Computed values

At the TASK on r2SCAN+rVV10 geometries level, 2H-phase MoS2 (P63/mmc) with 4.17% Tc-for-Mo substitution (dopant concentration 7.7×10²⁰ cm⁻³) (bulk van der Waals crystal, ordered neutral dopants, lattice fixed at undoped-host r2SCAN+rVV10 values, mm2 (C2v) site, without spin-orbit coupling) (remark: not checked against measurements; another form is close in energy, and other methods may prefer it) shows a calculated majority-channel Tc d gap-level centroid, E − E_VBM of 0.75 eV, a calculated bottom of the majority-spin Tc d level in the gap, above the valence band edge of 0.57 eV, a calculated maximum energy of the majority-spin Tc d-derived gap states above the VBM of 0.82 eV, a percent occupancy of the majority-spin Tc d level in the forbidden gap of 99 % and a localization on Tc of the majority-spin Tc d level in the gap of 31 %.